First-principles data

Y₆PSe₃S₂ (space group C2/m), (010)-oriented surface, 11.8-Å-thick slab
functional: DFT (PBEsol)
computed bandgap energy: 0.0 eV

MnSb₄Se₇ (space group C2/m), neutral O at an interstitial site (Oᵢ), calculated in a cell of 36 atoms
functional: HSEsol
remark: not the ground state
largest single-site spin moment (m_max): 4.492 μB